Task: estimate the HSE06 result for Cu2MgTiO4 [P2/c].
Answer: calculated bandgap 2.55 eV

Task: estimate the HSE06 result for trigonal EuTa7O19 [P321, no. 150].
Answer: calculated bandgap 2.07 eV

Q: What does HSE06 give for orthorhombic ZrPdAu2 [Pmmn, no. 59]?
A: The calculated bandgap is 0.00 eV.

Q: What does HSE06 give for CuCo2InS4 [I-42m]?
A: The calculated bandgap is 2.63 eV.

Q: What does r2SCAN give for monoclinic Ca3GdCuPd11O16 [Cm, no. 8]?
A: The calculated bandgap is 0.00 eV.

Task: estimate the HSE06 result for orthorhombic Al2W3N6 [Cmcm, no. 63].
Answer: calculated bandgap 1.37 eV

Task: estimate the r2SCAN result for cubic ZrMnZn4 [F-43m, no. 216].
Answer: calculated bandgap 0.00 eV

Task: estimate the HSE06 result for monoclinic Li20Al4H7F25 [Cm, no. 8].
Answer: calculated bandgap 6.18 eV

Q: What does HSE06 give for LiSr5GdMg5O12 [P-1]?
A: The calculated bandgap is 4.81 eV.

Q: What does r2SCAN+rVV10 give for monoclinic ordered Ba0.5Sr0.5O2 [C2/m, no. 12]?
A: The calculated bandgap is 2.89 eV.

Q: What does HSE06 give for SrLu2S4 [Cmcm]?
A: The calculated bandgap is 2.19 eV.

Task: estimate the HSE06 result for triclinic PtHf7V8W4O48 [P1, no. 1].
Answer: calculated bandgap 3.76 eV